reaction Rh(C2H4)2(acac)* → Rh(CH3C(O)CHC(CH2)O)(C2H4)2* + H* on Rh(211) precovered with 11.2 H per nm², 1.78 nm² cell, acac: acetylacetonate by harmonic transition-state theory on rev-vdW-DF2 (remark: this method missed its lab check on clean surfaces' barriers; any barrier to entering the layer is left out; may be too fast, as any rise to the separated fragments isn't counted) -> log10(reaction probability per collision from the gas) at 300 °C, site blocking by the layer ignored 0.0
the reaction Ni(CH2CHCH2)2* → Ni(CH2CHCH2)* + CH2CHCH2* on Ni/Si-terminated NiSi(111) precovered with 2.6 N(CH3)2 per nm², 1.16 nm² cell by harmonic transition-state theory on RPBE//rev-vdW-DF2 (remark: the layer rearranges into a higher form than its reference, and a lower one may exist; any barrier to entering the layer is left out; no saddle was found on the path; may be too fast, as any rise to the separated fragments isn't counted) -> log10(reaction probability per collision from the gas) at 300 °C, site blocking by the layer ignored -16.5
the reaction Ru(Me-amd)2(CO)2* → Ru(CH3NC(CH3)NCH2)(Me-amd)(CO)2* + H* on Ru(10-15) precovered with 5.9 O per nm², 1.69 nm² cell, Me-amd: N,N'-dimethylacetamidinate by harmonic transition-state theory on RPBE//rev-vdW-DF2 (remark: the layer rearranges into a higher form than its reference, and a lower one may exist; the search may have missed a lower arrangement of the layer; may be too fast, as any rise to the separated fragments isn't counted) -> log10(reaction probability per collision from the gas) at 300 °C, site blocking by the layer ignored -24.3
elementary step SiH(CH3)3* → Si(CH3)3* + H* on I-covered Mo(110) with 5.3 preadsorbed I atoms per nm², slab area 1.12 × 10⁻¹⁴ cm² per cell by harmonic transition-state theory on optB88-vdW//rev-vdW-DF2 (remark: the same calculation in rev-vdW-DF2 missed its lab check on clean surfaces' barriers; any barrier to entering the layer is left out; may be too fast, as any rise to the separated fragments isn't counted) -> log10(reaction probability per collision from the gas) at 300 °C, site blocking by the layer ignored -7.9
MoOCl4(ads) → MoCl4(ads) + O(ads) on tetragonal MoSi2(112) (Si termination, Si precoverage 16.9 nm⁻²), slab area 1.24 × 10⁻¹⁴ cm² per cell by harmonic transition-state theory on RPBE//rev-vdW-DF2 (remark: the layer has a lower arrangement that the search missed; the surface itself rearranges; counts from the reactant's rearranged layer; only an estimate, as no saddle converged) -> log10 of the probability of reaction per surface impingement from the gas at 300 °C 0.0
reaction Ru(C6H6)(chd)* → Ru(cyclo[CH2CHCHCHCHCH])(C6H6)* + H* on Al-terminated RuAl(100) precovered with 6.2 CH3 per nm², 1.61 nm² cell, chd: 1,3-cyclohexadiene by harmonic transition-state theory on RPBE//rev-vdW-DF2 (remark: any barrier to entering the layer is left out; may be too fast, as any rise to the separated fragments isn't counted) -> log10(reaction probability per collision from the gas) at 300 °C, site blocking by the layer ignored -18.3
the reaction SiH2I2* → SiHI2* + H* on Si-terminated CoSi2(111) precovered with 1.8 PF3 per nm², 1.12 nm² cell by harmonic transition-state theory on rev-vdW-DF2 (remark: this method missed its lab check on clean surfaces' barriers; any barrier to entering the layer is left out) -> log10(reaction probability per collision from the gas) at 300 °C, site blocking by the layer ignored -2.7
the reaction TiCpCl3* → TiCl3* + (Cp)* on Al-terminated γ-TiAl(110) precovered with 7.3 CH3 per nm², 1.37 nm² cell by harmonic transition-state theory on optB88-vdW//rev-vdW-DF2 (remark: the same calculation in rev-vdW-DF2 missed its lab check on clean surfaces' barriers; the saddle has no imaginary mode on a rigid slab; the surface itself rearranges; the program warned about an electronic state; counts from the reactant's rearranged layer; a lower path may have been missed; DFT didn't follow the whole path; may be too fast, as any rise to the separated fragments isn't counted) -> log10(reaction probability per collision from the gas) at 300 °C, site blocking by the layer ignored -8.4
Al(CH3)3* → Al(CH3)2* + CH3* on Al-terminated Al3Ti(110) with 3.6 N(CH3)2 nm⁻² preadsorbed, slab area 1.4 × 10⁻¹⁴ cm² per cell by harmonic transition-state theory on RPBE//rev-vdW-DF2 (remark: the layer rearranges into a higher form than its reference, and a lower one may exist; the barrier may be far too high, as the top wasn't joined to the reactant; no saddle, as the path falls straight to the products; further bonds break past the saddle) -> log10(reaction probability per collision from the gas) at 300 °C, site blocking by the layer ignored -23.7
elementary step SiH4* → SiH3* + H* on the Si termination of NbSi2(10-12) at 9.1 nm⁻² Cl precoverage, slab area 1.53 × 10⁻¹⁴ cm² per cell by harmonic transition-state theory on r²SCAN+rVV10//rev-vdW-DF2 (remark: the same calculation in rev-vdW-DF2 missed its lab check on clean surfaces' barriers; the layer has a lower arrangement that the search missed; the surface itself rearranges; the layer rearranges into a higher form than its reference, and a lower one may exist; the search may have missed a lower arrangement of the layer; may include a further rebuilding of the surface; the barrier may be far too high, as the top wasn't joined to the reactant; any barrier to entering the layer is left out; no saddle, as the path falls straight to the products) -> log10(reaction probability per collision from the gas) at 300 °C, site blocking by the layer ignored -5.8
elementary step HCOOH* → HCOO* + H* on the Ir(111) surface precovered by 2.5 Me-amd nm⁻², 1.61 nm² cell, Me-amd: N,N'-dimethylacetamidinate by harmonic transition-state theory on RPBE//rev-vdW-DF2 (remark: the barrier may be too high, as the path starts above the reactants' lowest state; any barrier to entering the layer is left out) -> log10(reaction probability per collision from the gas) at 300 °C, site blocking by the layer ignored -7.6
elementary step SiHCl3* → SiHCl2* + Cl* on Si-terminated WSi2(112) (tetragonal phase) at an initial Cl* coverage of 8.0 nm⁻², slab area 1.24 × 10⁻¹⁴ cm² per cell by harmonic transition-state theory on optB88-vdW//rev-vdW-DF2 (remark: the same calculation in rev-vdW-DF2 missed its lab check on clean surfaces' barriers; the layer has a lower arrangement that the search missed; the surface itself rearranges; counts from the reactant's rearranged layer; the top may be too high, as its layer is in a higher form than the reactant's; may include a further rebuilding of the surface) -> log10(reaction probability per collision from the gas) at 300 °C, site blocking by the layer ignored -32.8
the reaction NiCp(NO)* → Ni(Cp)* + NO* on Al/Ni-terminated NiAl(110) precovered with 10.7 H per nm², 0.94 nm² cell by harmonic transition-state theory on r²SCAN+rVV10//rev-vdW-DF2 (remark: the same calculation in rev-vdW-DF2 missed its lab check on clean surfaces' barriers; the barrier may be too high, as the path starts above the reactants' lowest state; the layer rearranges into a higher form than its reference, and a lower one may exist; may be too fast, as any rise to the separated fragments isn't counted) -> log10(reaction probability per collision from the gas) at 300 °C, site blocking by the layer ignored 0.0
SiH3CH3* → CH3* + SiH3* on Si-terminated TaSi2(10-12) with 7.9 CH3O nm⁻² preadsorbed, slab area 1.53 × 10⁻¹⁴ cm² per cell by harmonic transition-state theory on rev-vdW-DF2 (remark: this method missed its lab check on clean surfaces' barriers; the layer has a lower arrangement that the search missed; the barrier may be too high, as the path starts above the reactants' lowest state; the surface itself rearranges; counts from the reactant's rearranged layer; the top may be too high, as its layer is in a higher form than the reactant's; the search may have missed a lower arrangement of the layer; may include a further rebuilding of the surface) -> log10(reaction probability per collision from the gas) at 300 °C, site blocking by the layer ignored -34.4
surface reaction Si2Cl6* → SiCl2SiCl3* + Cl* over PtSi(011), Si-terminated, axes b < a < c, with a preadsorbed Pt density of 17.7 per nm², slab area 1.58 × 10⁻¹⁴ cm² per cell by harmonic transition-state theory on RPBE//rev-vdW-DF2 (remark: may be too fast, as any rise to the separated fragments isn't counted) -> log10 of the probability of reaction per surface impingement from the gas at 300 °C -13.5
the reaction Cu(acac)2* → Cu(CH3C(O)CHC(CH2)O)(acac)* + H* on Al-terminated θ-CuAl2(001) precovered with 16.4 H per nm², 1.83 nm² cell, acac: acetylacetonate by harmonic transition-state theory on RPBE//rev-vdW-DF2 (remark: the barrier may be too high, as the path starts above the reactants' lowest state; the surface itself rearranges; the layer rearranges into a higher form than its reference, and a lower one may exist; may include a further rebuilding of the surface; may be too fast, as any rise to the separated fragments isn't counted) -> log10(reaction probability per collision from the gas) at 300 °C, site blocking by the layer ignored -15.0